{"formula": "Sr2Au4GaSi3", "sg": "P-4m2, no. 115", "xc": "DFT-r2SCAN", "Ga NQCC (absolute value) [MHz]": 21.5, "maximum gallium nuclear quadrupole resonance (NQR) frequency [MHz]": 10.7}
{"formula": "MnAu4Bi", "sg": "P4/mmm, no. 123", "xc": "DFT-r2SCAN", "Bi NQCC (absolute value) [MHz]": 146, "maximum bismuth nuclear quadrupole resonance (NQR) frequency [MHz]": 24.3}
{"formula": "Ba2Pd3InSn4", "sg": "P-4m2, no. 115", "xc": "DFT-r2SCAN", "In NQCC (absolute value) [MHz]": 126, "maximum indium nuclear quadrupole resonance (NQR) frequency [MHz]": 21.1}
{"formula": "AuIn2S", "sg": "R-3m, no. 166", "xc": "DFT-r2SCAN", "S NQCC (absolute value) [MHz]": 1.50, "maximum sulfur nuclear quadrupole resonance (NQR) frequency [MHz]": 0.752}
{"formula": "Rb2K2RuO4", "sg": "C2/m, no. 12", "xc": "DFT-r2SCAN", "K NQCC (absolute value) [MHz]": 5.08, "maximum potassium nuclear quadrupole resonance (NQR) frequency [MHz]": 2.55, "main component Vzz of the EFG tensor at Ru [×10²¹ V/m²]": 1.66, "Ru-site field-gradient asymmetry parameter": 0.37, "Ru NQCC (absolute value) [MHz]": 18.5, "maximum ruthenium nuclear quadrupole resonance (NQR) frequency [MHz]": 5.41}
{"formula": "Ba2InAl", "sg": "Imm2, no. 44", "xc": "DFT-r2SCAN", "Al NQCC (absolute value) [MHz]": 5.11, "maximum aluminum nuclear quadrupole resonance (NQR) frequency [MHz]": 1.53}
{"formula": "ZrTi2Cu", "sg": "Immm, no. 71", "xc": "DFT-r2SCAN", "Ti NQCC (absolute value) [MHz]": 9.69, "maximum titanium nuclear quadrupole resonance (NQR) frequency [MHz]": 1.87, "main component Vzz of the EFG tensor at Cu [×10²¹ V/m²]": -0.84, "Cu-site field-gradient asymmetry parameter": 0.33, "Cu NQCC (absolute value) [MHz]": 4.47, "maximum copper nuclear quadrupole resonance (NQR) frequency [MHz]": 2.28}
{"formula": "BaCuCrS3", "sg": "P21/m", "xc": "DFT-r2SCAN", "Cu NQCC (absolute value) [MHz]": 5.08, "maximum copper nuclear quadrupole resonance (NQR) frequency [MHz]": 2.54, "main component Vzz of the EFG tensor at Cr [×10²¹ V/m²]": -2.48, "Cr-site field-gradient asymmetry parameter": 0.52, "Cr NQCC (absolute value) [MHz]": 9.01, "maximum chromium nuclear quadrupole resonance (NQR) frequency [MHz]": 4.70}
{"formula": "CsNbBr3Cl3", "sg": "R3m, no. 160", "xc": "r2SCAN+rVV10", "Nb NQCC (absolute value) [MHz]": 0.870, "maximum niobium nuclear quadrupole resonance (NQR) frequency [MHz]": 0.145, "main component Vzz of the EFG tensor at Br [×10²¹ V/m²]": 17.6, "Br-site field-gradient asymmetry parameter": 0.31, "Br NQCC (absolute value) [MHz]": 132, "maximum bromine nuclear quadrupole resonance (NQR) frequency [MHz]": 66.9}
{"formula": "HoCu2Ge2", "sg": "I4/mmm, no. 139", "xc": "DFT-r2SCAN", "Ge NQCC (absolute value) [MHz]": 25.9, "maximum germanium nuclear quadrupole resonance (NQR) frequency [MHz]": 4.32}
{"formula": "NiRuIr3", "sg": "P21/m, no. 11", "xc": "DFT-r2SCAN", "Ru NQCC (absolute value) [MHz]": 22.4, "maximum ruthenium nuclear quadrupole resonance (NQR) frequency [MHz]": 6.57}
{"formula": "Mg6PdSb2", "sg": "P-62m, no. 189", "xc": "DFT-r2SCAN", "Sb NQCC (absolute value) [MHz]": 61.9, "maximum antimony nuclear quadrupole resonance (NQR) frequency [MHz]": 18.6}